Calculated properties

| Formula | System | Theory | B–N distance (bond formed in the reaction) [Å] | B-N Mayer bond order (bond formed by the reaction) |
|---|---|---|---|---|
| transition state of the gas-phase ligand exchange Nb((CH3)3CN)(N(CH3)2)3 + BCl3 → Nb((CH3)3CN)(N(CH3)2)2Cl + BCl2N(CH3)2 | step 2 of the 2-step singlet mechanism | ωB97X-D3(BJ) | 1.45 | 1.12 |